DFT results

TiNb<sub>5</sub>C<sub>3</sub> in R3, #146; r2SCAN meta-GGA; DOS near E<sub>F</sub> (about ±0.2 eV) 0.562 states/eV per atom
Cs<sub>4</sub>Na<sub>4</sub>Po<sub>3</sub>Te in I4mm, #107; DFT (PBEsol); average electron effective mass 0.18 m_e
half-Heusler TiPtGe, biaxially strained by -3% in the (110) plane; mBEEF; energy relative to the unstrained structure 28.08 meV per atom; direction-averaged in-plane stress σ<sub>ip</sub> (positive for tension) -10.34 GPa
Li<sub>2</sub>PtS<sub>2</sub> in Cmc2<sub>1</sub>, #36; evGW0@PBEsol; theoretical band-gap energy 2.05 eV